Simulation summary

HSE06 run on Al1 Se3 Y1 (P21/c, monoclinic) finished: volume = 27.7 Å³/atom
r²SCAN+rVV10 run on Al1 Ba2 (C2/m, monoclinic), (0 0 1) facet finished: surface energy = 0.32 J/m2
Meep, on r²SCAN+rVV10 run on BaIn2Bi (Cmcm) finished: wire-grid extinction ratio at 193 nm = 7.0 dB, wire-grid transmittance at 193 nm = 26 %
Boltzmann equation in PET-OMat, on a structure that the potential relaxed and DFT didn't run on double perovskite Sm2CoMnO6, temperature: 300 (remark: without scattering by spins) finished: lattice thermal conductivity along b at 300 K by the Boltzmann equation in a learned potential = 4.35 W/(m K), lattice thermal conductivity along c at 300 K by the Boltzmann equation in a learned potential = 4.90 W/(m K)
r²SCAN run on Al1 Ni4 Si3 (Pm, monoclinic) finished: density = 5.92 g/cm³, energy above competing phases = 49 meV/atom, cohesive energy = 5.01 eV/atom, states at Fermi level = 0.23 per eV per atom
HSE06 run on ordered Ga0.25Al0.75As (P-43m, cubic) finished: computed least direct gap = 2.07 eV, density = 4.08 g/cm³, energy above competing phases = 3 meV/atom; vs experiment: Ga0.25Al0.75As (alloy, F-43m): smallest direct gap 2.42 eV (300 K, Schottky barrier photoresponse)
r²SCAN run on cadmium polonide (CdPo) (F-43m, cubic) finished: density = 6.90 g/cm³, energy above competing phases = -205 meV/atom, states at Fermi level = 0.00 per eV per atom; vs experiment: density 7.2 g/cm³ (sphalerite)
r²SCAN run on double perovskite tricalcium tungstate, (0 1 0) facet finished: ionization energy = 6.03 eV
r²SCAN run on Fe1 Ge2 Mn3 (Ibam, orthorhombic) finished: formation energy = -0.16 eV/atom
DD-r²SCANH with spin-orbit coupling run on CaTi2SnO6 (Pmn21) finished: excess of the least direct gap over the band gap by DD-r2SCANH = 0.00 eV
anisotropic Eliashberg theory in r²SCAN run on Ti8C2N3 (R-3m), spin-orbit: if heavy finished: superconducting temperature by anisotropic Eliashberg theory in r2SCAN, with any correction for spin-orbit coupling = 0.1 K
r²SCAN run on monoclinic gadolinium sesquioxide (C2/m, monoclinic) finished: density = 8.32 g/cm³, energy above competing phases = 22 meV/atom, cohesive energy = 7.00 eV/atom; vs experiment: density 8220 kg/m³ (monoclinic)
r²SCAN run on Al1 Ni3 O6 (P21/m, monoclinic) finished: net magnetic moment = 0.00 μB/atom
r²SCAN run on CaMg3(CO3)4 (R-3) finished: formation energy = -2.27 eV/atom; vs experiment: CaMg3(CO3)4 (huntite, R32): formation enthalpy -4548 kJ/mol (298 K)
r²SCAN run on Sr2AuGe3 (Fmmm) finished: highest vibration at Γ, without the longitudinal shift = 256 cm⁻¹, bulk modulus under hydrostatic pressure = 55 GPa
r²SCAN run on La1 Ni2 P2 (I4/mmm, tetragonal) finished: share of the positive part of the expansion at 300 K that modes with a negative Grüneisen parameter cancel, by r2SCAN = 11 %, mean linear thermal expansion at 300 K in the full quasi-harmonic approximation by r2SCAN = 8.5 10⁻⁶/K